Calculated properties

Within r²SCAN+U, CaMn4O8 [P21/c, #14] is found to have a maximum magnetic moment on an individual atom of 3.28 μ_B, a net magnetization of 0.00 T and a magnetic energy difference ΔE = E_other − E_FM (lowest-energy other order) of -11 meV per magnetic atom. Within r2SCAN, the (101) surface of Ga2TeSe2 [I41md] (remark: may be polar) is found to have a surface energy of 0.47 J/m². Within r2SCAN, Heusler Ni2NbGa [Fm-3m] is found to have an incompressibility of 203 GPa. Within PBEsol, Cu2Se2Te [C2/m, #12] is found to have a ρ_calc of 6.97 g/cc, a formation energy with respect to competing phases of 138 meV/atom and a Fermi-level density of states of 0.40 per eV per atom. Within anisotropic Eliashberg theory in PBEsol, MoPt2 [Immm, #71] is found to have a critical temperature within the anisotropic Migdal–Eliashberg formalism of 3.0 K. Within r²SCAN+U, CuFeO3 [C2/m, #12] is found to have a maximum magnetic moment on an individual atom of 3.83 μ_B, a net magnetization of 0.00 T and a magnetic energy difference ΔE = E_other − E_FM (lowest-energy other order) of -179 meV per magnetic atom. Within r2SCAN, As3GeInZn [I-42d, #122] is found to have a total magnetic moment per atom of 0.00 μB/atom. Within r2SCAN, the (10-1) surface of Ru4U2Y3 [C2/m, #12] is found to have a surface energy of 1.31 J/m². Within r2SCAN, HfN [P63/mmc, #194] is found to have a ΔR between polarizations at 633 nm of 13 points, a mean imaginary relative permittivity ε″ due to interband transitions in the 800–2500 nm range of 29.0, an average 700–1350 nm optical absorption per particle volume for a small spherical nanoparticle in water of 2.68 μm² per μm³ and an average 400–700 nm optical absorption per particle volume for a small spherical nanoparticle in water of 24.8 μm² per μm³. Within Meep, on r²SCAN, Hg2Ni3S2 [R-3m, #166] is found to have a 365 nm extinction ratio as a wire-grid polarizer of 20.6 dB and a transmittance of the wire-grid polariser at a wavelength of 365 nm of 66 %. Within r2SCAN, AlCOSc [P63mc, #186] (temperature: 100) is found to have a r2SCAN BTE lattice thermal conductivity along c at 100 K of 169.65 W/mK. Within HSE06, Hf3O8Si [P-43m, #215] is found to have a calculated band gap of 6.04 eV. CuIn3P2Te2 [P-4m2, #115] was studied in Boltzmann equation in r²SCAN, where its off-diagonal fraction κ_OD/κ_L at 300 K (BTE, r2SCAN) equals 0.41 %, its lattice thermal conductivity anisotropy ratio κ_max/κ_min at 300 K (BTE, r2SCAN) equals 1.67, its worst-direction phonon thermal conductivity k_ph at 300 K (Boltzmann transport, r2SCAN) equals 7.76 W/mK, its mean phonon Γ/ω at 300 K (r2SCAN BTE) equals 0.74 % and its avg. lattice thermal conductivity (LTC) at 300 K with the r2SCAN meta-GGA equals 11.23 W/mK. Within r²SCAN+rVV10, BeCd2Te3 [Cc, #9] is found to have a κ_lat along the a axis at 300 K from the phonon Boltzmann equation in r2SCAN of 4.24 W/mK, a κ_ph(300 K) parallel to b from the Peierls–Boltzmann equation at the r²SCAN level of 3.99 W/mK, a r2SCAN BTE lattice thermal conductivity along c at 300 K of 4.00 W/mK, a phonon mean free path at 50% cumulative lattice thermal conductivity at 300 K (BTE, r2SCAN) of 181.2 nm, an average lattice thermal conductivity κ_L at 300 K without isotope scattering (Boltzmann transport equation, r2SCAN) of 4.19 W/mK and a Γ_4ph/Γ_total of heat-carrying phonons at 300 K (r2SCAN, BTE) of 16.9 %. Within r²SCAN+rVV10, the (10-1) surface of Cs2Hf3Se6 [C2/m, #12] is found to have a surface energy of 0.38 J/m². The (210) surface of A15 Mo3Pt was studied in r2SCAN, where its electron work function equals 4.50 eV. Within r²SCAN+rVV10, Cd2GeS4 [I-42m, #121] is found to have a rigidity modulus of 14 GPa and a Young's modulus of elasticity of 36 GPa. Within r²SCAN+U, CaCu2O4 [I41/amd] is found to have a mean atomic volume of 13.0 Å³ per atom. Within HSE06, Ge2OSc2Y2 [I4/mmm, #139] is found to have a calculated band gap of 0.00 eV. Experimentally, CNb2 (β) has a formation enthalpy of -195 kJ/mol (298.15 K). Within r2SCAN, CNb2 [P-3m1, #164] is found to have a formation energy from the elements of -0.58 eV atom⁻¹. Within r2SCAN, fcc Cu is found to have a total magnetic moment per atom of 0.00 μB/atom. Ce3Os [Pnma, #62] was studied in r2SCAN, where its formation energy from the elements equals -0.14 eV atom⁻¹. Within r²SCAN+rVV10, RbNi4As3 [P4/mmm] is found to have a mean atomic volume of 17.7 Å³ per atom. Within r2SCAN, the (310) surface of Nb5Si3 [I4/mcm] is found to have an electron work function of 4.02 eV.